{"formula": "gas-phase dissociative electron attachment e⁻ + ZrCl2(NMe2) → ZrCl2 + NMe2⁻", "xc": "r2SCAN-D4//ωB97X-D3(BJ)", "remark": "not checked against measurements", "0 K thermochemical limit for the reaction [eV]": 3.56}
{"formula": "w-AlN:(Ti,C) with Ti substituting 4.17% of cations and C substituting 4.17% of anions", "case": "cell relaxed to zero stress, single Al46Ti2C2N46 SQS, lowest-energy polarization inversion path found with no imposed uniformity, 48 f.u.", "xc": "DFT (r2SCAN)", "remark": "not checked against measurements", "polarization reversal barrier [meV per formula unit]": 87.2}
{"formula": "RhH(CO)2* → Rh(CO)2* + H* on Al/Rh-terminated RhAl(110)", "xc": "harmonic transition-state theory on RPBE//rev-vdW-DF2", "decadic logarithm of the forward rate coefficient in s⁻¹ at 200 °C": 11.7, "decadic logarithm of the forward rate coefficient in s⁻¹ at 300 °C": 12.0, "decadic logarithm of the forward rate coefficient in s⁻¹ at 400 °C": 12.2, "log10 kb (s⁻¹ per site, unit coverages) at 300 °C": 9.7}
{"formula": "ZrO2 in the monoclinic P21/c structure, Sn content 3.12% of cation sites, uncompensated oxygen-vacancy content 1.56% of oxygen sites", "case": "0 GPa, Zr31SnO63 quasirandom supercell, single configuration", "xc": "HSE06 on r2SCAN+rVV10 geometries", "remark": "not checked against measurements", "energy relative to the polar orthorhombic Pca2_1 phase [meV per formula unit]": -46.6}
{"formula": "BaCuP", "sg": "P6_3/mmc", "case": "cell and coordinates from the r²SCAN meta-GGA", "xc": "r2SCAN + SOC + Boltzmann transport with a constant mean free path", "remark": "not checked against measurements", "orbital magnetoresistance with the field perpendicular to the current (three-axis average, field × mean free path = 100 T nm) [%]": 1.5, "orbital magnetoresistance with the field perpendicular to the current (three-axis average, field × mean free path = 1000 T nm) [%]": 99, "orbital magnetoresistance with field parallel to current (average of three axes, B times mean free path = 100 T nm) [%]": 0.050, "orbital magnetoresistance with field parallel to current (average of three axes, B times mean free path = 1000 T nm) [%]": 1.4}
{"formula": "the gas-phase reaction SnH3(hmds) → SnH3 + hmds", "case": "hmds: bis(trimethylsilyl)amido", "xc": "a collision-limit estimate on CCSD(T)//PBE0-D3(BJ)", "remark": "not checked against measurements", "upper-bound log10 k(p→∞) at 200 °C, with k in s⁻¹": -18.4, "upper-bound log10 k(p→∞) at 300 °C, with k in s⁻¹": -11.8, "upper-bound log10 k(p→∞) at 400 °C, with k in s⁻¹": -7.2}
{"formula": "AlH–acac bond cleavage in AlH(acac)*, leaving AlH* and acac*, on Rh(111)", "case": "acac: acetylacetonate", "xc": "optB88-vdW//rev-vdW-DF2", "remark": "the same calculation in rev-vdW-DF2 missed its lab check", "forward activation barrier from the adsorbed reactant [eV]": 1.80}
{"formula": "B31 NiSi", "case": "indium atom occupying a silicon lattice site", "xc": "DFT (PBEsol)", "remark": "not checked against measurements", "formation energy change ΔE_form for a -1.5% hydrostatic change in cell volume [meV]": 154, "formation energy change ΔE_form for a +1.5% hydrostatic change in cell volume [meV]": -150, "formation energy shift under -2% in-plane biaxial strain on (001) [meV]": 188, "formation energy shift under +2% in-plane biaxial strain on (001) [meV]": -229, "ΔEf at -1% strain under uniaxial stress along [100] [meV]": 46, "ΔEf at +1% strain under uniaxial stress along [100] [meV]": -51}
{"formula": "CCHCHC adspecies on the Si termination of C54 TiSi2(111)", "xc": "r2SCAN+rVV10//rev-vdW-DF2", "remark": "the same calculation in rev-vdW-DF2 missed its lab check; the surface itself rearranges", "ΔE_form (ref. CH4(g) and H2(g)) [eV]": 5.89}
{"formula": "amorphous Al2O3 with 7.2 OH per nm²", "case": "reaction [C4H9O3P]H* + MoOCl4 → [C4H9O3P]MoOCl3* + HCl at a full inhibitor layer of butylphosphonic acid (bound by BuPO3H2 + OH* → PC4H10O3* + H2O; 5.4 per nm²), less one molecule per cell,, 1.11 nm² cell, gas at 10 Pa", "xc": "transition-state theory on rev-vdW-DF2//r2SCAN+rVV10", "remark": "not checked against measurements; a chelated product may be lower; one patch of a glass that a learned potential made; the reference layer relaxed to a lower form; the slab has a lower form; with estimated vibrations", "log10(net TOF / s⁻¹) at 250 °C, without competing reactions": -3.9, "log10(net TOF / s⁻¹) at 400 °C, without competing reactions": -3.2, "log10(net TOF / s⁻¹) at 550 °C, without competing reactions": -2.7}
{"formula": "N migration at Pt(111) (toward the bulk)", "case": "nitrogen coverage 2.1 nm⁻², from the most favorable site on the surface to the most favorable one at most 2.15 Å beneath it", "xc": "BEEF-vdW + harmonic transition-state theory on rescaled rev-vdW-DF2 geometries and vibrations", "decadic logarithm of the 200 °C rate coefficient in s⁻¹": 4.0, "decadic logarithm of the 300 °C rate coefficient in s⁻¹": 5.5, "decadic logarithm of the 400 °C rate coefficient in s⁻¹": 6.6}
{"formula": "tetragonal (P42/nmc) ZrO2 with Al on 12.5% of the cation sites and compensating vacancies on 3.12% of the O sites, with the dopants filling adjacent cation planes in turn, normal to the polar phase's a axis", "case": "no applied stress or strain, modeled with a Zr28Al4O62 cell", "xc": "r2SCAN+rVV10", "effective coordination number of Al": 4.9, "average bond distance of Al to its bonded neighbors [Å]": 1.887, "effective coordination number of Zr": 6.3, "average bond distance of Zr to its bonded neighbors [Å]": 2.134, "effective coordination number of O": 3.1, "average bond distance of O to its bonded neighbors [Å]": 2.094}
{"formula": "IrSi", "sg": "Pnma", "case": "atomic site-swapping disorder, S_LRO = 0.50, versus 1 for the ordered crystal and 0 for random site occupancy", "xc": "DFT (PBEsol)", "remark": "the lattice partly rebuilt itself on relaxing; a cell changed shape, which a film might not allow; not fully relaxed", "typical spacing from one iridium atom to the closest other iridium atom [Å]": 2.74, "typical nearest-neighbor distance from Ir to Si [Å]": 2.35, "typical spacing from one silicon atom to the closest other silicon atom [Å]": 2.59}
{"formula": "Mo(110)/amorphous Al2O3/Mo(110) with an excess of 6.2 O atoms nm⁻²", "case": "O atom (bonded to 3 Al at 1.76 to 1.87 Å; 2.7 Å from the defect's centre; 3.7 Å into the amorphous Al2O3 from the electrode's outer plane) at an O vacancy (1.2 Å outside the electrode's outer plane) in a stack", "xc": "r2SCAN ΔSCF", "remark": "atoms' shifts narrowly missed their lab check; one small model of the interface; the stack has a lower, rebuilt form; the shift's zero is unsure by a few tenths of an eV", "O 1s binding energy minus its average over sites 3 to 5.5 Å from the metal in amorphous Al2O3 without the defect [eV]": -0.32}
{"formula": "RuO2 on O-precovered Ru(0001) (3.9 O/nm²)", "case": "cell cross-section 1.02 nm^2", "xc": "r2SCAN+rVV10//rev-vdW-DF2", "remark": "the same calculation in rev-vdW-DF2 missed its lab check on clean surfaces; the layer rearranges into a higher form than its reference, and a lower one may exist", "adsorption energy E_ads (negative = bound) [eV]": -4.65, "weakening of adsorption relative to the clean surface (positive if weaker) [eV]": 0.86}
{"formula": "HfNi4As2", "sg": "P4_2/mnm", "case": "cell and coordinates from the r²SCAN meta-GGA", "xc": "hybrid DFT (HSE06)", "a-axis ρ₀λ figure of merit in the constant-mean-free-path approximation [×10⁻¹⁶ Ω m²]": 13.6, "product of bulk resistivity and electron mean free path for current along c, with constant mean free path [×10⁻¹⁶ Ω m²]": 9.95, "constant-mean-free-path ρλ (harmonic mean over the three principal axes) [×10⁻¹⁶ Ω m²]": 12.1}